O diffusion along the coincidence interface of Cu(111) with bcc Ta(110), matched at 14:10 surface cells, rotated by 10.2°, Ta strained by 3.1% and -2.7% by r²SCAN (remark: this method missed its lab check; an idealized interface) → migration barrier of the interstitial O (along [-101]) 1.80 eV, migration barrier of the interstitial O (along [1-21]) 1.80 eV
amorphous Al2O3 surface bearing 7.2 OH groups per nm², reaction O-H* + hexyne → O-(hexyne·H)* (hexyne = 3-hexyne), simulation cell cross-section 1.11 nm² by HSE06-D3(BJ)//r2SCAN+rVV10 (remark: not checked against measurements; includes a surface proton's move; one patch of a glass that a learned potential made; the slab has a lower form) → reaction energy (from the separated reactants to the adsorbed products, with the surface annealed) -0.74 eV
homogeneous gas reaction in which MoBr4 oxidatively adds SiH4 to afford MoH(SiH3)Br4 by PBE0-D3(BJ)//ωB97X-D3(BJ) (remark: the same calculation in ωB97M-V missed its lab check on transition metals' reaction enthalpies; a species has a lower, rearranged form) → reaction enthalpy at 298 K 110.7 kJ/mol
ordered Hf0.5Zr0.5O2 (P2_1), Sb at the Hf position (Sb_Hf), atomically ordered alloy by r²SCAN → distance from the Sb atom to its nearest neighbour, O (charge +1) 1.97 Å, displacement of the Sb atom from the lattice site (charge +1) 0.10 Å
Ru (0001), bare, (cyclopentadienyl)tris(dimethylamido)hafnium adsorbed, simulation cell cross-section 1.01 nm² by transition-state theory on optB88-vdW//r2SCAN+rVV10 (remark: not checked against measurements; crowded by its periodic images) → Arrhenius activation energy of molecular desorption (250 °C) 2.65 eV, log10 of the rate constant of molecular desorption in s⁻¹ (150 °C) -7.8, log10 of the rate constant of molecular desorption in s⁻¹ (250 °C) -1.7, log10 of the rate constant of molecular desorption in s⁻¹ (350 °C) 2.3, log10 of the rate constant of molecular desorption in s⁻¹ (450 °C) 5.3
zinc-blende AsIn, Li at the In position (Li_In) by r2SCAN+rVV10 → Bader charge of the Li atom (defect charge -2) 0.85 e
gas-phase ligand exchange Ni(CH2CHCH2)Cp + Al(CH3)2Cl → NiCpCl + Al(CH2CHCH2)(CH3)2 by PW6B95-D3(BJ)//ωB97X-D3(BJ) (remark: not checked against measurements) → reaction enthalpy at 298 K 77.6 kJ/mol
amorphous SrTiO3, reaction Sr-O + H2O → Sr-OH + H-O of one molecule with one Sr-O bond, at one 2.59 Å bond picked as typical, with the attacked Sr bonded to 7 O, and the leaving O to 1 Ti and 3 Sr at angles of 106°, 110° and 118° to the bond, with the molecule beside it, before it reacts by r2SCAN+rVV10 (remark: a learned potential made the glass; other bonds change too) → Bader charge of the attacked Sr 1.65 e, Bader charge of the leaving O -1.29 e, Bader charge of the molecule's O -1.34 e, Bader charge of the transferred H 0.63 e
a-Al2O3/a-In3GaZn2O8 stack, Zn atom (bonded to 4 O at 1.93 to 2.01 Å; 7.3 Å into the amorphous In3GaZn2O8 from the interface) in a stack by PBEsol ΔSCF on HSE06 geometries (remark: atoms' shifts narrowly missed their lab check; one small model of the interface) → core-level Zn 2p binding-energy shift (relative to the mean line inside the amorphous In3GaZn2O8) -0.10 eV, initial-state part of the Zn 2p shift (relative to the mean line inside the amorphous In3GaZn2O8) 0.01 eV, final-state (screening) part of the Zn 2p shift (relative to the mean line inside the amorphous In3GaZn2O8) -0.11 eV
the gas-phase ion-pair formation e⁻ + Ir(CO)(N2) → Ir(N2)⁻ + CO⁺ + e⁻ by CCSD(T)//ωB97X-D3(BJ) (remark: not checked against measurements; a ground state's spin is unsure) → thermochemical threshold energy at 0 K 15.44 eV
[TiO(OH)3]⁻ in aqueous solution, tetrahedral configuration, multiplicity 1 by B3LYP-D4/C-PCM with 12 explicit outer waters → mean bond length from Ti to oxo 1.717 Å, mean bond length from Ti to hydroxide 1.867 Å, mean number of hydrogen bonds donated to the outer waters 3, mean number of hydrogen bonds accepted from the outer waters 6.5
W(110) with its terrace covered by 0.9 F per nm², etch step *WF + *F → WF2(g) (the W is an adatom, and takes F from the terrace), 1.13 nm^2 surface supercell by RPBE//r2SCAN+rVV10 (remark: not checked against measurements) → reaction energy (to the adsorbed products, before desorption) -0.09 eV
Cu (Fm-3m), free-standing 3.1 nm thick (111) film, 15 atomic layers, 300 K, current along [10-1] by PBEsol on rescaled r2SCAN geometries (remark: not checked against measurements) → ballistic conductance per width (Fermi level shifted by -0.2 eV) 46.0 G₀/nm, ballistic conductance per width (Fermi level shifted by -0.1 eV) 46.3 G₀/nm, ballistic conductance per width (Fermi level shifted by +0.1 eV) 47.1 G₀/nm, ballistic conductance per width (Fermi level shifted by +0.2 eV) 47.1 G₀/nm
alpha-quartz O2Si, interstitial Fe atom (Fe_i), M_tot = 4 μ_B at q = 0, M_tot = 3 μ_B at q = -1 by HSE06 → mass-weighted displacement ΔQ between the charge states (0/-1) 10.50 amu^½ Å, largest displacement of an atom between the charge states (0/-1) 1.37 Å
gaseous Nb2Cl10, from the crystal with space group C2/m, 3 formula units per primitive cell by rev-vdW-DF2 → dipole moment 0.00 D, lowest harmonic wavenumber 38 cm-1, mean Nb-Cl bond length 2.386 Å
amorphous Si3N4 with 4.3 NH2 and 4.3 NH per nm², reaction C3H7Cl2Si* + H2 → C3H8Cl2Si + H* at a full inhibitor layer of trichloro(propyl)silane (bound by Si(nPr)Cl3 + H* → SiC3H7Cl2* + HCl; 2.6 per nm²), 1.16 nm² cell, gas at 10 Pa by transition-state theory on HSE06-D3(BJ)//r2SCAN+rVV10 (remark: r2SCAN+rVV10 missed its lab check on layers' densities and losses; its edge-sharing tetrahedra may be unusually reactive; one patch of a glass that a learned potential made; the slab has a lower form) → log10 of the rate constant of desorption of the gaseous product in s⁻¹ (250 °C) 12.4
cyclo[C(CH2CH3)CH2CH2CH2CHCH] adsorbed on Mo(321) by optB88-vdW//rev-vdW-DF2 (remark: the same calculation in rev-vdW-DF2 missed its lab check) → formation energy (against CH4(g) and H2(g)) 4.37 eV
an extra La atom in amorphous SiO2, mean over cells' lowest sites by HSE06 on r2SCAN geometries (remark: not checked against measurements; a learned potential made the glass) → transition level above valence band (+3/+1) 3.30 eV, transition level above valence band (+1/0) 5.66 eV
bare Si(100) in the p(2×2) buckled-dimer reconstruction, surface Si atom (bonded to 3 Si, and to Nb of the adsorbate; 0.3 Å below the adsorbate-free surface's top heavy atom; one of 2 alike) beside reacted NbCl5 (split into Cl2Nb (on Si) and 3 × Cl (on Si)), adsorbate coverage of 0.85 per nm² by r2SCAN+rVV10 (remark: other products may be lower) → shortest bond length Si-Si 2.34 Å, longest bond length Si-Si 2.42 Å, bond length Si-Nb (to the adsorbate) 2.57 Å
gas-phase reaction Te(NHMe)2 → TeH(NHMe) + HN=CH2 by transition-state theory on r2SCAN-D4//PBE0-D3(BJ) (remark: not checked against measurements) → log10 of the high-pressure rate constant in s⁻¹ (200 °C) -5.5, log10 of the high-pressure rate constant in s⁻¹ (300 °C) -2.2, log10 of the high-pressure rate constant in s⁻¹ (400 °C) 0.1
an O vacancy in amorphous Ga-Zn oxide (Ga:Zn = 1:5), mean over samples by DD-PBE0 (remark: a learned potential made the glass; not checked against measurements) → transition level below conduction band (+2/0, between each charge's most stable site) 0.51 eV
Bi4I (C2/m), r2SCAN structure, axes b < c < a by LAK (remark: without dispersion, so weakly bound layers or chains may lie too far apart) → product ρλ of resistivity and mean free path (constant mean free path, from the conductivity's mean over directions) 65.7 ×10⁻¹⁶ Ω m²
non-crystalline In–Ga–Zn oxide with [In]:[Ga]:[Zn] = 5:1:3, O atom (bonded to 2 In and 1 Ga at 1.88 to 2.21 Å), melt-quench model no. 2, without defects by HSE06 on r2SCAN geometries (remark: such values missed their lab check; a learned potential made the glass) → quadrupole coupling C_Q of ¹⁷O 4.41 MHz
gas-phase dissociative ionization e⁻ + Et2S → CH3CH2SCH2CH2 + H⁺ + 2 e⁻, parent molecule: diethyl sulfide by r2SCAN-D4//ωB97X-D3(BJ) (remark: not checked against measurements) → thermochemical threshold energy at 0 K 17.62 eV
aqueous conversion of [Ce(OH)(H2O)8]²⁺ (capped square antiprismatic, doublet) to [Ce(OH)(H2O)7]²⁺ (square antiprismatic, doublet), atom balance closed with H2O(liq) by ωB97M-V/SMD//B3LYP-D4 with 12 explicit outer waters and a learned potential's vibrations (remark: not checked against measurements; unsure by about 10 kJ/mol) → standard Gibbs energy change at 25 °C 1.0 kJ/mol
gaseous MoO2H2, name: dihydridodioxomolybdenum by CCSD(T)//ωB97X-D3(BJ) (remark: not checked against measurements) → vertical ionization energy 12.09 eV, adiabatic ionization energy (the cation is rearranged) 8.74 eV, vertical electron affinity 1.67 eV, adiabatic electron affinity 2.28 eV, anion vertical detachment energy 2.67 eV
gas-phase dissociative electron attachment e⁻ + CuCp(N2) → Cu(N2) + Cp⁻ by PBE0-D3(BJ)//ωB97X-D3(BJ) (remark: not checked against measurements; a ligand is only loosely held, with no true bond) → thermochemical threshold energy at 0 K 1.57 eV
gaseous B(SiH3), name: (silyl)boron by binary-encounter-Bethe (BEB) theory on Hartree-Fock orbitals with an ωB97M-V threshold (remark: not checked against measurements; a structure keeps a stray imaginary mode) → total electron-impact ionization cross section at 70 eV 6.93 Å², total electron-impact ionization cross section at 100 eV 6.38 Å², total electron-impact ionization cross section at 200 eV 4.66 Å², total electron-impact ionization cross section at 500 eV 2.56 Å², total electron-impact ionization cross section at 1000 eV 1.51 Å²
Al(CH3)2Cl2* + RuCl3* -> Ru(CH3)Cl3* + Al(CH3)Cl2* on Al-terminated RuAl (100) by harmonic transition-state theory on r2SCAN+rVV10//rev-vdW-DF2 (remark: the same calculation in rev-vdW-DF2 missed its lab check on barriers; a bond is so stretched that an adsorbate may be little more than its pieces; the barrier may be far too high, as the path may not begin at the reactant's lowest pose; only an estimate, as no saddle converged) → log10 of the forward rate constant in s⁻¹ (200 °C, per site at unit coverages) 2.2, log10 of the forward rate constant in s⁻¹ (300 °C, per site at unit coverages) 4.0, log10 of the forward rate constant in s⁻¹ (400 °C, per site at unit coverages) 5.2
non-crystalline In–Ga–Zn oxide with [In]:[Ga]:[Zn] = 1:1:4, Zn atom (bonded to 3 O and 1 H; to 4 O without the defect; 1.71 Å from the defect) at an O vacancy holding two H (charge 0; as two H on metals; the missing O was bonded to 1 Ga and 2 Zn; nearest metals Zn at 1.8 Å, Zn at 1.9 Å, Ga at 2.4 Å, Zn at 3.3 Å and Ga at 3.3 Å) by r²SCAN (remark: not checked against measurements; a learned potential made the glass; with the core hole its sign may differ) → initial-state Zn 1s binding-energy shift (relative to its element's mean in the defect-free film) 0.65 eV, initial-state Zn 1s binding-energy shift (relative to the same atom without the defect) 0.74 eV
180-degree domain wall lying in (100) in ferroelectric Pca21 Hf0.5Zr0.5O2, with the tetragonal pattern kept and the polar layers shifted by half a cell, cations ordered in planes that alternate along c by LDA on r2SCAN+rVV10 geometries (remark: not checked against measurements) → wall energy 476.7 mJ/m², barrier for the whole wall to move one step (with oxygen staying in its cation tetrahedron) 15.1 mJ/m²
anatase TiO2 (101) (bulk I41/amd, free-standing slab, 4 cation layers), cell: 2×1, cell area: 39 Å², NH3 uptake: 2 per face per cell by one-shot HSE06 on r2SCAN+rVV10 orbitals and geometries (remark: not checked against measurements; sensitive to the arrangement of H; one-shot gaps come out too wide in this compound; the k-mesh can miss a band edge) → electron affinity (mean of both faces) 1.21 eV, calculated band gap (counting any surface states) 4.17 eV